Simulation summary

DFT (PBEsol) run on TaMo (space group P4mm, No. 99) finished: D(E) averaged from about 0.4 eV below to about 0.4 eV above EF = 0.674 states/eV per atom